hybrid DFT (HSE06) gives the V_O–V_O complex in baddeleyite-type HfO2 (charge -3, spin 1/2, on the O site with 4 Hf at a mean 2.20 Å and the O site with 4 Hf at a mean 2.20 Å, about Ci symmetry, nucleus: Hf with 5 O at 2.09 to 2.38 Å, 3.17 Å from the atom with the most spin, mean of 2 alike) (remark: hardly checked against measurements for such a metal; the orbital term is left out, and may be large; the isotropic part lacks core polarization) an isotropic ¹⁷⁷Hf hyperfine coupling a of 50.8 MHz and an axial ¹⁷⁷Hf hyperfine coupling b (A∥ = a + 2b) of -4.32 MHz.
transition-state theory on HSE06-D3(BJ)//r2SCAN+rVV10 predicts that the reaction O-H* + Hf(MeCp)2Me(OMe) → O-Hf(MeCp)2(OMe)* + CH4 (Hf(MeCp)2Me(OMe) = methoxo(methyl)bis(methylcyclopentadienyl)hafnium) at a full inhibitor layer of acetic acid (bound by AcOH + OH* → C2H3O2* + H2O; 3.4 per nm²), less one molecule per cell, on a-SiO2 with an OH site density of 4.1 sites/nm² (in-plane cell area 1.45 nm², pressure of the gas 10 Pa) (remark: not checked against measurements; one patch of a glass that a learned potential made; the slab has a lower form; with estimated vibrations) has a Arrhenius activation energy of the reaction from the adsorbed state (250 °C) of 1.04 eV, a log10 of the rate constant of the reaction from the adsorbed state in s⁻¹ (250 °C) of 2.9, a log10 of the reverse rate constant in s⁻¹ (250 °C) of -7.8 and a log10 of the reaction probability per collision (250 °C) of -6.2.
harmonic transition-state theory on optB88-vdW//rev-vdW-DF2 predicts that *CH2OH → *CHOH + *H over Ru(10-11) (remark: the same calculation in rev-vdW-DF2 missed its lab check on barriers) has a log10 of the forward rate constant in s⁻¹ (200 °C) of 10.1, a log10 of the forward rate constant in s⁻¹ (300 °C) of 10.7, a log10 of the forward rate constant in s⁻¹ (400 °C) of 11.1 and a log10 of the backward rate constant in s⁻¹ (300 °C, per site at unit coverages) of 7.2.
DFT (r2SCAN) gives interstitial H diffusion in cubic AlRu in Pm-3m (remark: not checked against measurements) a migration barrier for diffusion in three dimensions (without zero-point energy) of 0.19 eV and a migration barrier for diffusion in three dimensions (with zero-point energy) of 0.13 eV.
r2SCAN+rVV10 predicts that a surface N atom (bonded to 2 H and Si, and to Si of the adsorbate; level with the adsorbate-free surface's top heavy atom) beside intact adsorbed SiH2I2 on β-Si3N4 (0001) facet functionalized with NH2 at 6.0/nm² and NH at 6.0/nm² (adsorption density 0.67 nm⁻²) has a bond length N-H of 1.02 Å, a bond length N-Si of 1.81 Å and a bond length N-Si (to the adsorbate) of 1.97 Å.
a mean-field microkinetic model on RPBE//rev-vdW-DF2 (worse than guessing on published processes) predicts that thermal ALD of CoAl on Al/Co-terminated CoAl(110) from CoCp2, then AlH(CH3)2 (doses: 10 Pa for 2 s then 100 Pa for 10 s, with 5 s purges) (remark: this model missed its lab check; the model has no sink for the precursor's carbon, so any that stays limits growth; no growth of CoAl, with solid C favoured; that may be false, as this functional puts deposition too far uphill) has a net Al growth per cycle (100 °C) of 0.00 atoms/nm², a net Co growth per cycle (100 °C) of 0.00 atoms/nm², a net Al growth per cycle (200 °C) of 0.00 atoms/nm², a net Co growth per cycle (200 °C) of 0.00 atoms/nm², a net Al growth per cycle (300 °C) of 0.00 atoms/nm² and a net Co growth per cycle (300 °C) of 0.00 atoms/nm².
DFT (r2SCAN) predicts that an O atom (bonded to 3 In; 2.68 Å from the defect) at an O vacancy holding one H (charge +1; as H on metal; the missing O was bonded to 4 In; nearest metals In at 2.2 Å, In at 2.3 Å, In at 2.4 Å, In at 2.5 Å and In at 3.7 Å) in a-In-Ga-O (cation ratio In:Ga = 1:1) (remark: not checked against measurements; a learned potential made the glass; without the cell's charged background, about 0.2 eV higher per unit of positive charge; with the core hole its sign may differ) has an initial-state O 1s binding-energy shift (relative to its element's mean in the defect-free film) of -0.34 eV and an initial-state O 1s binding-energy shift (relative to the same atom without the defect) of 0.03 eV.
r2SCAN+rVV10 predicts that an SnS-type monolayer of SnS (at -1% biaxial strain, uniform polarization reversal at fixed lattice, at the transition state) (remark: not checked against measurements) has a shortest Sn-S distance (Sn with 5 neighbors) of 2.55 Å and a longest Sn-S distance (Sn with 5 neighbors) of 3.17 Å.